Simulation summary

the aqueous cleavage of the Ga-O bond of Ga(OH)2(H2O)-OZn(OH)(H2O)2 (a cluster model of an oxide of In, Ga, Zn or Sn, such as IGZO or ITO) by acid hydrolysis with H3O⁺, 3 further explicit waters, etchant at 1 mol/L, hydrolysis
functional: ωB97M-V/SMD//B3LYP-D4
remark: this method missed its lab check; includes the metal's uptake of water; the metal may hold too few waters; forms with a further bridge, which can be much lower, were left out
electronic energy of the reactant complex relative to the separated reactants: -128.4 kJ/mol
electronic energy of the transition state relative to the separated reactants (Ga-O breaks): -58.2 kJ/mol
electronic energy of the product complex relative to the separated reactants: -110.5 kJ/mol

thermal ALD of Ir on Ir(111) from IrCp(CO)2, then O3, doses: 10 Pa for 2 s then 100 Pa for 10 s, with 5 s purges
functional: a mean-field microkinetic model on rev-vdW-DF2 (worse than guessing on published processes)
remark: this model missed its lab check; the precursor already loosens a ligand as it lands; the model has no sink for the precursor's carbon, so any that stays limits growth; no sign that the precursor is stable; saturation is unsure, as dense layers rebuild the surface; the precursor may go on decomposing, so the real window may end far lower; the film may be impure
highest temperature of the ALD window (scanned from 50 to 400 °C): 400 °C

Al(N(CH3)2)2 adsorbed on Al-terminated γ-TiAl(110)
functional: rev-vdW-DF2
shortest bond from adsorbate Al to surface Ti: 2.57 Å
shortest bond from adsorbate Al to surface Al: 2.73 Å
shortest bond from adsorbate N to surface Al: 2.12 Å
Al-N bond length within the adsorbate: 1.95 Å
C-N bond length within the adsorbate: 1.48 Å

vacuum-separated HfO₂ (111) slab containing 5 cation planes and constructed from the non-centrosymmetric orthorhombic structure (space group Pca2_1), polar axis c, with 1 NH3 taken up on each face per 45 Å² cell
functional: PBEsol on r2SCAN+rVV10 geometries
remark: not checked against measurements
energy of the crystal that it was cut from relative to the bulk monoclinic (P21/c) phase: 60.0 meV per cation

α-cristobalite SiO2(101) with 4.9 single silanols per nm², reaction O-H* + SiMe3Cl + H2O → O-SiMe3* + HCl + H2O (first ligand exchange), 1.63 nm² cell
functional: RPBE//r2SCAN+rVV10
remark: not checked against measurements
co-adsorption energy of both molecules before reaction (negative if bound): -0.21 eV
reaction energy (from the separated reactants to the separated products): 0.18 eV
reaction energy (from the separated reactants to the separated products, at the best site found): 0.18 eV
reaction energy (from the separated reactants to the adsorbed products, before desorption): 0.18 eV
desorption energy of both gaseous products: -0.01 eV

bare (101) surface of anatase TiO₂, etch step PF3(g) → F (on 1 Ti) + PF2 (on 1 O and 1 Ti) (PF3 breaking its P-F bond), 1.16 nm² cell
functional: RPBE//r2SCAN+rVV10
remark: not checked against measurements
adsorption energy before reaction (negative if bound): 0.13 eV
reaction energy (from the separated reactants to the product): -0.14 eV

Ga substituting for one Si atom at a depth of 2.5 Å in Si-terminated tetragonal WSi₂(112)
functional: rev-vdW-DF2
remark: this method missed its lab check on pure metals
substitution energy (Ga taken from gaseous GaH3 minus 3/2 H2, Si returned to solid Si): -0.78 eV
segregation energy (from the like site 4.4 Å deep, negative if this site is favored): 0.07 eV

Si₃N₄ with an amorphous structure, reaction Si-N + H2S → Si-SH + H-N of one molecule with one Si-N bond, at one 1.74 Å bond picked as typical, with the attacked Si bonded to 4 N, and the leaving N to 3 Si at angles of 109° and 130° to the bond
functional: r2SCAN+rVV10
remark: barely checked against measurements; a learned potential made the glass; other bonds change too; probably about 0.2 eV too low, to judge by coupled cluster on molecules; the attacked bond doesn't fully break
transition-state energy (relative to the free gas and the empty glass): 4.55 eV

amorphous GaZnO_x (Ga/Zn = 1/2), Ga atom (bonded to 4 O; 3.69 Å from the defect) at an O vacancy holding one H (charge +1; as H on metal; the missing O was bonded to 2 Ga and 2 Zn; nearest metals Ga at 1.7 Å, Zn at 2.5 Å, Zn at 2.7 Å, Zn at 3.4 Å and Ga at 3.6 Å)
functional: DFT (r2SCAN)
remark: such values missed their lab check; a learned potential made the glass; includes a lasting rearrangement of the glass
quadrupole coupling C_Q of ⁷¹Ga: 28.9 MHz
field-gradient asymmetry η: 0.75

unmodified silver (111), ordered monolayer of the thiol C8H18S (R-SH → RS* + ½ H2, R = octyl), 4.63 molecules per nm², 1 per cell
functional: rev-vdW-DF2
remark: this kind of calculation missed its lab check; without the metal adatoms that real thiolates bind; such changes were mostly too negative
change in work function on coating: -0.58 eV

the reaction CH2C(CH2)O* → CH2C(CH)O* + H* on Pt(111)
functional: harmonic transition-state theory on RPBE//rev-vdW-DF2
log10 of the forward rate constant in s⁻¹ (200 °C): 6.0
log10 of the forward rate constant in s⁻¹ (300 °C): 7.4
log10 of the forward rate constant in s⁻¹ (400 °C): 8.3
log10 of the backward rate constant in s⁻¹ (300 °C, per site at unit coverages): 6.9

Cl-decorated Σ19 (116)/[11̄0] STGB in BCC Mo, 1.63 solute atoms per nm²
functional: DFT (r2SCAN)
remark: this method missed its lab check
segregation energy from its most stable site in bulk Mo (negative if bound) (most stable site): -3.20 eV

Ru(EtCp)2 adsorbed on amorphous InGaZnO4 with 6.9 OH per nm², coverage 0.86 per nm², intact
functional: ωB97M-V//r2SCAN+rVV10
remark: not checked against measurements; one small patch, and a learned potential made the glass; the surface is metastable, as it has a lower form
adsorption energy (negative if bound): -1.31 eV

SiO2 on Si(001), Si atom (bonded to 3 O at 1.61 to 1.64 Å and 1 N at 1.71 Å; bonded to the added N; 3.2 Å into the amorphous SiO2 from the interface) at a Si dangling bond (backed by three O) with added NH2 (charge 0; 2.7 Å into the amorphous SiO2 from the interface) in a stack
functional: PBEsol ΔSCF on HSE06 geometries
remark: atoms' shifts narrowly missed their lab check; one small model of the interface; the frozen core made Si's shifts 12% too large in test molecules; includes this model's interface dipole
core-level Si 2p binding-energy shift (relative to the mean line inside the Si without the defect): 3.32 eV
initial-state part of the Si 2p shift (relative to the mean line inside the Si without the defect): 1.16 eV
final-state (screening) part of the Si 2p shift (relative to the mean line inside the Si without the defect): 2.16 eV

H-transfer step from adsorbed CHCHCHCHCHO to the Cu(111) surface, CHCHCHCHCHO* → CHCHCCHCHO* + H*
functional: r2SCAN+rVV10//rev-vdW-DF2
remark: the same calculation in rev-vdW-DF2 missed its lab check
activation barrier from the adsorbed reactant: 1.19 eV

Mg and Si co-doped wurtzite AlN (16.7% and 16.7% of cation sites, respectively), (0001) film at +2% biaxial strain, one quasi-random Al32Mg8Si8N48 cell
functional: DFT (LDA)
remark: not checked against measurements
lattice constant a: 3.162 Å
lattice constant c: 4.885 Å

isolated neutral Mg–Hf diatomic system, lowest electronic state found, relative to the separate atoms
functional: scalar-relativistic Hartree-Fock
remark: not checked against measurements
interaction energy (0.6 Å apart): 684.6 eV
interaction energy (0.7 Å apart): 397.0 eV
interaction energy (0.8 Å apart): 246.9 eV

bare α-Al₂O₃ (0001) substrate, Cl atom (bonded to Al of the surface; Cl-surface Al 2.13 Å) of reacted SiH2Cl2 (split into SiH2 (on O) and 2 × Cl (on Al)), coverage 0.73 per nm²
functional: HSE06 ΔSCF on r2SCAN+rVV10 geometries
remark: its lab check passed, but had no case like this; other products may be lower
core-level Cl 2p3/2 binding energy (from the vacuum level of the adsorbate-free surface, calibrated to one measured line): 202.80 eV

aqueous [GaF3(H2O)3], octahedral, singlet
functional: ωB97M-V/SMD//B3LYP-D4 with no outer waters
intrinsic atomic orbital charge on Ga: 1.41 e
mean intrinsic atomic orbital charge per F ligand: -0.67 e
mean intrinsic atomic orbital charge per water ligand: 0.20 e
intrinsic atomic orbital charge on the most positive H: 0.443 e

antipolar orthorhombic (Pbca) ZrO2 with Al on 12.5% of the cation sites, Ge on 6.25% of the cation sites and compensating vacancies on 3.12% of the O sites, stress-free, one quasi-random Zr26Al4Ge2O62 cell
functional: DFT (LDA)
remark: not checked against measurements; the polar phase is strongly distorted
energy relative to the polar Pca21 phase: -15.7 meV per formula unit

CH2NCH adsorbed on Al-terminated θ-CuAl2(001)
functional: rev-vdW-DF2
shortest bond from adsorbate C to surface Al: 2.04 Å
shortest bond from adsorbate N to surface Al: 2.00 Å
longest C-H bond length within the adsorbate: 1.10 Å
longest C-N bond length within the adsorbate: 1.43 Å

isolated neutral V–Zr diatomic system, lowest electronic state found, spin-unrestricted
functional: scalar-relativistic MP2
remark: unlike r2SCAN's
net number of unpaired spins (2 Å apart): 1

Ti(OiPr)4 adsorbed on a free monolayer of h-BN, coverage 0.74 per nm², intact
functional: RPBE-D3//r2SCAN+rVV10
remark: not checked against measurements
adsorption energy (negative if bound): -0.87 eV

wurtzite GaN doped with 8.33% Y on the cation sites, (0001) film at +1% biaxial strain, one quasi-random Ga44Y4N48 cell, single domain
functional: DFT-PBEsol
remark: not checked against measurements
elastic constant C11: 292 GPa
elastic constant C12: 116 GPa
elastic constant C13: 99 GPa
elastic constant C33: 298 GPa
elastic constant C44: 84 GPa

Ru(0001) (clean surface), S atom (bonded to H and C, and to 2 Ru of the surface) of intact adsorbed EtSH, coverage 0.99 per nm²
functional: r2SCAN on r2SCAN+rVV10 geometries
remark: at best metastable, as a reacted form is lower
Bader charge of S (ground state): -0.03 e
Bader charge of S (with the core hole, counting its charge): -0.24 e
adsorbate's gain of Bader electrons with the core hole (which overstates the charge transfer): 0.80

Ge(100)-(2×1) with Cl-saturated dimers (1 Cl on each dimer Ge), recoil ejection of Cl from the surface, kick along the outward normal to the Cl atom, which has 1 Cl-Ge bond to the surface and is outermost, 1.28 nm² cell at 0 K, one trajectory after a recoil of 4.043 eV
functional: r2SCAN molecular dynamics
kinetic energy of the Cl along the normal (at 13.19 fs): 2.99 eV
kinetic energy of the Cl along the normal (at 25.24 fs): 1.99 eV
kinetic energy of the Cl along the normal (at 43.66 fs): 1.07 eV
kinetic energy of the Cl along the normal (at 68.14 fs): 0.60 eV
kinetic energy of the Cl along the normal (at 99.4 fs): 0.38 eV

SiI₂CH₂CHCH₂* → CH₂CHCH₂* + SiI₂* on Si-terminated PtSi(011) (b < a < c)
functional: RPBE//rev-vdW-DF2
remark: a lower path, on which other bonds change too, may exist
activation barrier from the adsorbed reactant: 1.07 eV

Si(111), with one H on each top Si atom, then modified (H replaced by F: 5.2 per nm²), recoil ejection of SiF from the surface, kick along the outward normal to the group SiF as a whole, which has 3 Si-Si bonds to the surface and whose Si lies 1.62 Å below the highest atom, 1.15 nm² cell at 0 K
functional: HSE06 on r2SCAN geometries
remark: the same calculation in r2SCAN missed its lab check on differences between elements' cohesive energies
frozen-atom removal energy (to take neutral SiF far away with every atom frozen): 6.30 eV

Si₀.₅Ge₀.₅(100)-(2×1):Cl (1 Cl per dimer atom), AsH3 adsorbed, 1.22 nm² cell
functional: transition-state theory on HSE06-D3(BJ)//r2SCAN+rVV10
remark: not checked against measurements; one random arrangement of the alloy
log10 of the rate constant of molecular desorption in s⁻¹ (150 °C): 12.6
log10 of the rate constant of molecular desorption in s⁻¹ (250 °C): 12.8
log10 of the rate constant of molecular desorption in s⁻¹ (350 °C): 13.0
log10 of the rate constant of molecular desorption in s⁻¹ (450 °C): 13.0

cubic yttrium(III) oxide, Sn-on-Y substitution, charge -1, on the Y site with 6 O at 2.28 Å, atom: Sn with 6 O at 2.37 to 2.55 Å, part of the defect
functional: DFT (r2SCAN)
Bader charge of Sn (ground state): 1.39 e

MoSSe/WSe₂ bilayer (AbA CaC stacking, top layer ordered Se-Mo-S from the interface outward), sites lettered from the bottom, anions in capitals, strained to a common lattice
functional: optB86b-vdW
remark: not checked against measurements
electrostatic potential step (vacuum above minus below): -736.1 mV
interlayer shear mode of rigid layers: 16.7 cm-1
interlayer breathing mode of rigid layers: 28.5 cm-1

amorphous Ga2O3, O atom (bonded to 2 Ga; 2.92 Å from the defect) at an O vacancy holding one H (charge +1; as H on metal; the missing O was bonded to 3 Ga; nearest metals Ga at 1.9 Å, Ga at 2.2 Å, Ga at 2.3 Å, Ga at 3.3 Å and Ga at 3.7 Å)
functional: DFT (r2SCAN)
remark: such values missed their lab check; a learned potential made the glass
quadrupole coupling C_Q of ¹⁷O: -5.48 MHz
field-gradient asymmetry η: 0.77